Calculated properties

According to r²SCAN, the (11-20) surface of rhombohedral CHfNTi (R3m) (9.5 Å film) (remark: doubtful: it includes the strain energy of another functional's geometry) has a γ<sub>surf</sub> of 3.35 J/m^2.